Simulation summary

Within GGA-PBEsol, rhombohedral MgO2Zn [R-3m] (-4.5% biaxial strain in the (0001) plane) (remark: without LO-TO splitting) is found to have a top zone-centre optical mode of 579 cm^-1.
Within MACE-MPA-0 (machine-learned potential), HfSc3N4 [Pm-3m] (+1.5% uniaxial strain along [001]) is found to have a volume per atom of 11.5 Å³ per atom.
monoclinic CuGaO8W2 [P2] was studied in CHGNet 0.3.0 (machine-learned potential) (remark: without LO-TO splitting), where its top zone-centre optical mode equals 756 cm^-1.
orthorhombic GeNi (-0.8% biaxial strain in the (100) plane) was studied in GGA-PBEsol, where its longest Ge bond length in the first coordination shell equals 2.476 Å and its ε_⊥ (normal to the (100) plane) equals 0.836 %.
wolframite-type O4ScTa was studied in HSEsol, where its computed bandgap energy equals 5.69 eV.
Ag2SnBr6 [Fm-3m] was studied in GGA-PBE, where its lowest Γ-point phonon frequency excluding acoustic modes (imaginary reported as negative) equals -81.78 cm^-1.
rhombohedral Al5As4Sb [R3m] (-0.8% uniaxial strain along [0001]) was studied in GGA-PBEsol, where its harmonic mean of the directional hole effective masses equals 0.271 m₀, its strain energy equals 0.587 meV per atom and its σ (uniaxial, tension positive) equals -0.937 GPa.
Within r²SCAN, orthorhombic C6NbTa2Ti2V [Amm2] (-1.5% uniaxial strain along [001]) is found to have a lattice parameter a of 4.394 Å, a cell length b of 4.408 Å, a lattice constant c of 12.95 Å, a D_calc of 8.921 g/cc, a mean nearest-neighbor separation of 2.119 Å and a minimum first-shell distance around Ta of 2.141 Å.
monoclinic EuGaO3 [C2/m] (+0.8% uniaxial strain along [100]) was studied in PET-OMat-S (machine-learned potential), where its strain energy equals 0.306 meV per atom and its σ (uniaxial, tension positive) equals 0.834 GPa.
Experimentally, KTa0.5Nb0.5O3 (alloy) at ambient pressure has a band gap of 3.6 eV. K2TaNbO6 [P4/mmm] (at 8 GPa) was studied in GW (G0W0 from PBE), where its computed bandgap energy equals 2.83 eV.
Within MACE-MPA-0 (machine-learned potential), rhombohedral Al3GaO6 [R3] (+1.5% shear strain between [11-20] and [1-100]) is found to have a strain energy of 0.840 meV per atom and a shear component of the stress tensor of 1.987 GPa.
Within r2SCAN+rVV10, Pd4Ni3 [R-3m] is found to have a magnetic moment per atom of 0.57 Bohr magnetons per atom.
rhombohedral Pb2SSe [R-3m] (+0.5% biaxial strain in the (0001) plane) was studied in GGA-PBE, where its volume per atom equals 29.2 Å³ per atom.
hexagonal AlC2GaW4 [P-6m2] was studied in SCAN, where its density of electronic states g(E) within roughly 0.2 eV on either side of the Fermi level equals 0.519 states/eV per atom.
monoclinic Co2NiRuSi8 [Cm] (at 12 GPa) was studied in r²SCAN, where its density of electronic states g(E) within roughly 0.4 eV on either side of the Fermi level equals 0.301 states/eV per atom.
orthorhombic Al11NiTa4 [C222] was studied in GGA-PBE, where its volume per atom equals 15.6 Å³ per atom.